Computed values

At the r2SCAN+rVV10 level, Ir1 Pd1 S5 Zn2 (C2, No. 5) shows a formation energy per atom of -0.62 eV atom⁻¹.